HSE06 gives CsSrSb [P4/nmm] a CBM effective mass of 0.23 m_0.